## Ti5In6 in Immm
r2SCAN meta-GGA results
DOS near EF (about ±0.4 eV): 0.750 states/eV per atom

## TaCo2Ni in R-3m
r2SCAN meta-GGA results
DOS near EF (about ±0.4 eV): 0.753 states/eV per atom

## AuCuSn2 in P3m1, Sb substituting for Sn (site 1 of 8), 1 in 24
DFT-LDA results
DOS near EF (about ±0.4 eV): 0.357 states/eV per atom

## MoReS3Te in Pm, point defect P_S (site 1 of 3), 16.7% P substitution
LDA (VWN) results
DOS near EF (about ±0.4 eV): 0.459 states/eV per atom

## Pd3Ag5 in Cmmm
r2SCAN meta-GGA results
DOS near EF (about ±0.4 eV): 0.349 states/eV per atom

## AgTaS3 in Cmcm
DFT (PBEsol) results
DOS near EF (about ±0.4 eV): 0.076 states/eV per atom

## Ag5Cu3 in P4/mmm, point defect Pb_Ag (site 2 of 3), site fraction 1/20
DFT (PBEsol) results
remark: doubtful
DOS near EF (about ±0.4 eV): 0.305 states/eV per atom

## D03 trimanganese silicide, point defect Li_Si, site fraction 1/8
r2SCAN meta-GGA results
remark: doubtful: the cells may be in different spin or electronic states, so their differences needn't come from the stated change
DOS near EF (about ±0.4 eV): 0.637 states/eV per atom
spin polarisation of the electronic states near the Fermi level: 34.79 %
total magnetization of the cell: 53.72 μ_B
largest atomic spin magnetic moment: 3.235 μ_B

## V2MoCr in P4/mmm, point defect Va_Cr^×, 32-atom supercell
HSE06 hybrid DFT results
DOS near EF (about ±0.4 eV): 0.731 states/eV per atom

## IrRh3 in I4/mmm, point defect Mn_Rh (site 1 of 2), site fraction 1/24
HSE06 hybrid DFT results
DOS near EF (about ±0.4 eV): 0.792 states/eV per atom
spin polarisation of the electronic states near the Fermi level: -1.57 %
largest atomic spin magnetic moment: 4.192 μ_B

## Sc4CSb2 in I4/mmm, point defect Pb_Sb, site fraction 1/10
HSE06 hybrid DFT results
DOS near EF (about ±0.4 eV): 0.608 states/eV per atom

## CoAgCu6 in P4/mmm, neutral Co-on-Cu antisite (next to 4 Co and 8 Cu), 32-atom cell
r2SCAN meta-GGA results
DOS near EF (about ±0.4 eV): 0.404 states/eV per atom
spin polarisation of the electronic states near the Fermi level: -30.06 %
total magnetization of the cell: 8.681 μ_B
largest atomic spin magnetic moment: 1.968 μ_B

## Ba2Nb5O9 in P4/mmm, point defect Sc_Ba, site fraction 1/4
r2SCAN+SOC results
DOS near EF (about ±0.4 eV): 0.206 states/eV per atom

## Pt4AuSn in P21/m, point defect Ag_Pt (next to 1 Au, 10 Pt and 1 Sn), site fraction 1/16
r2SCAN+SOC results
DOS near EF (about ±0.4 eV): 0.454 states/eV per atom

## WSi2C3 in P3m1, point defect B_C (next to 4 Si), site fraction 1/12
DFT (PBEsol) results
DOS near EF (about ±0.4 eV): 0.301 states/eV per atom

## HfZrGe2 in R-3m
r2SCAN+D3(BJ)-ATM results
DOS near EF (about ±0.4 eV): 0.235 states/eV per atom

## Nb4InSiC2 in P-6m2, point defect Nb_i^×, 32-atom supercell
optB88-vdW results
DOS near EF (about ±0.4 eV): 0.428 states/eV per atom

## Nb2GaC MAX phase in P63/mmc, F substituting for C, 1 in 8
HSE06 hybrid DFT results
DOS near EF (about ±0.4 eV): 0.296 states/eV per atom

## ω-titanium, point defect Pb_Ti (14-fold site), site fraction 1/36
r2SCAN meta-GGA results
remark: doubtful: the average over energy may be far from the value at the Fermi level itself, and can even change the other way
DOS near EF (about ±0.4 eV): 1.038 states/eV per atom

## Ti4MoC4N in R-3m, Ru substituting for Mo, 1 in 4
r2SCAN meta-GGA results
DOS near EF (about ±0.4 eV): 0.290 states/eV per atom

## ZrTiSn in P31m
AM05 results
DOS near EF (about ±0.4 eV): 0.811 states/eV per atom

## Ba2WAlO6 in I4/mmm
DFT (PBEsol) results
DOS near EF (about ±0.4 eV): 0.431 states/eV per atom

## La4RuSn in C2/c, point defect Ca_La (next to 8 La, 2 Ru and 2 Sn), site fraction 1/16
r2SCAN meta-GGA results
remark: doubtful: the cells may differ in a second way, such as a distortion that only some of them made, so their differences needn't come from the stated change
DOS near EF (about ±0.4 eV): 0.860 states/eV per atom

## Sn2Si7C in R3m, point defect O_C, site fraction 1/4
r2SCAN meta-GGA results
DOS near EF (about ±0.4 eV): 0.101 states/eV per atom